Calculated properties

Crystal & Symmetry & System & Functional & Remark & Result \\
\hline
low-cristobalite SiO2(101) (single-silanol coverage: 4.9 nm⁻²) & - & band of the symmetric C-H stretch of CH2 bonded to two C (2 modes per cell) at the reacting site after the step O-H* + SiMe3(NC4H8) → O-SiMe2(NC4H8)* + CH4, in-plane cell area of 1.6 nm² & PBEsol & such values missed their lab check in r2SCAN+rVV10; the product may have lower forms & intensity-weighted mean harmonic frequency 2988 cm-1 \\
4H-carborundum & - & complex formed by a magnesium dopant on a silicon site and the fluorine interstitial, 4H polytype, charge +1, C1 but nearly Cs symmetry, local vibrational mode: the 2nd highest of 5, mostly of atoms other than the defect's F and Mg, in a phonon gap & RPBE at r2SCAN's lattice & its lab check passed, but had no case like this; the ground state's spin is unsure & vibrational frequency in the harmonic approximation 682 cm-1 \\
clean Ru(0001) & - & band of the symmetric B-Cl stretch of Cl bonded to B and Ru (mixed with the Ru-B stretch of B bonded to two Cl and three Ru; one mode per cell) at the reacting site after the step BCl3 → BCl2* + Cl*, in-plane cell area of 1.0 nm² & rev-vdW-DF2 & such values missed their lab check in r2SCAN+rVV10; the product may have lower forms & vibrational frequency in the harmonic approximation 299 cm-1 \\
OH/H-terminated AlN(10-10) (one OH on each surface Al, one H on each surface N) & - & band of the rock of CH3 bonded to N (the highest in wavenumber of 3 such; 3 modes per cell) at the reacting site after the step O-H* + Hf(NMe2)4 → O-Hf(NMe2)3* + HNMe2, in-plane cell area of 0.9 nm² & r2SCAN+rVV10 & noisy force constants; the product may have lower forms & intensity-weighted mean harmonic frequency 1269 cm-1 \\
β-Si3N4(0001) with 6.0 NH2/nm² and 6.0 NH/nm² & - & band of the rock of NH2 bonded to Si (3 modes per cell) at the reacting site before the step N-H* + Mo(NtBu)2(NMe2)2 → N-Mo(NtBu)2(NMe2)* + HNMe2, in-plane cell area of 1.5 nm² & r2SCAN+rVV10 & such values missed their lab check in r2SCAN+rVV10 & intensity-weighted mean harmonic frequency 875 cm-1; harmonic frequency with H replaced by D 697 cm-1 \\
ordered Hf0.5Zr0.5O2 & #7 & complex formed by a silicon dopant on a hafnium site and a strontium dopant on a hafnium site, polar orthorhombic phase, Hf and Zr in alternate (001) planes, charge -2, C1 symmetry, local vibrational mode: the 3rd highest of 3, mainly a stretch of O-Si & RPBE at r2SCAN's lattice & its lab check passed, but had no case like this; may lie within the host's longitudinal optical band & vibrational frequency in the harmonic approximation 794 cm-1 \\
α-quartz germanium(IV) oxide & #152 & complex formed by a hafnium dopant on a germanium site and a phosphorus dopant on a germanium site, charge +1, C1 symmetry, local vibrational mode: the 7th highest of 9, mostly of atoms other than the defect's P, in a phonon gap & r2SCAN & its lab check passed, but had no case like this & vibrational frequency in the harmonic approximation 413 cm-1 \\
hydroxylated α-Al2O3(0001), with 15.3 bridging OH per nm² & - & band of the bend of CH bonded to two C and Ru (mixed with the C-C stretch of CH bonded to two C and Ru; the 4th highest in wavenumber of 7 such; 2 modes per cell) at the reacting site after the step Ru(chd)(CO)3 → Ru(chd)(CO)2* + CO (chd = 1,3-cyclohexadiene), 1.4 nm² cell & PBEsol & such values missed their lab check in r2SCAN+rVV10; the product may have lower forms & intensity-weighted mean harmonic frequency 1075 cm-1 \\